Calculated properties

HSE06 run on trigonal AlGeTe3 in P-31m finished: smallest vertical energy difference, up to 5 eV, between the electron band and the next band near the conduction band edge in HSE06 = 0.09 eV
HSE06 run on Mg2CdSe3 in Cc finished: smallest vertical energy difference, up to 5 eV, between the electron band and the next band near the conduction band edge in HSE06 = 1.47 eV
HSE06 run on trigonal ordered Ga0.5Al0.5N in P3m1 finished: smallest vertical energy difference, up to 5 eV, between the electron band and the next band near the conduction band edge in HSE06 = 2.70 eV
HSE06 run on monoclinic Ba6BiP3 in P21/m finished: smallest vertical energy difference, up to 5 eV, between the electron band and the next band near the conduction band edge in HSE06 = 0.01 eV
HSE06 run on Zn2SiO4 phase IV finished: smallest vertical energy difference, up to 5 eV, between the electron band and the next band near the conduction band edge in HSE06 = 1.57 eV
HSE06 run on tetragonal CdIn2GeN4 in I-42m finished: smallest vertical energy difference, up to 5 eV, between the electron band and the next band near the conduction band edge in HSE06 = 2.85 eV
HSE06 run on orthorhombic Ga2GeO5 in Pnnm finished: smallest vertical energy difference, up to 5 eV, between the electron band and the next band near the conduction band edge in HSE06 = 2.75 eV
HSE06 run on SrCa2O3 in Immm finished: smallest vertical energy difference, up to 5 eV, between the electron band and the next band near the conduction band edge in HSE06 = 1.00 eV
HSE06 run on tetragonal ordered Mg0.5Hg0.5SnP2 in I-4 finished: smallest vertical energy difference, up to 5 eV, between the electron band and the next band near the conduction band edge in HSE06 = 0.95 eV
HSE06 run on InAlN2 in Pna21 finished: smallest vertical energy difference, up to 5 eV, between the electron band and the next band near the conduction band edge in HSE06 = 2.62 eV
HSE06 run on orthorhombic InGa2N3 in Cmc21 finished: smallest vertical energy difference, up to 5 eV, between the electron band and the next band near the conduction band edge in HSE06 = 2.65 eV
HSE06 run on monoclinic Mg3Ga2Se6 in C2, carriers: electrons finished: smallest vertical energy difference, up to 5 eV, between the electron band and the next band near the conduction band edge in HSE06 = 1.06 eV
HSE06 run on orthorhombic BaSnS3 in Pnma finished: smallest vertical energy difference, up to 5 eV, between the electron band and the next band near the conduction band edge in HSE06 = 0.00 eV
HSE06 run on hexagonal CaZnOS in P63mc finished: smallest vertical energy difference, up to 5 eV, between the electron band and the next band near the conduction band edge in HSE06 = 0.64 eV
HSE06 run on tetragonal ordered Mg0.25Zn0.75Se in I-42m finished: smallest vertical energy difference, up to 5 eV, between the electron band and the next band near the conduction band edge in HSE06 = 1.16 eV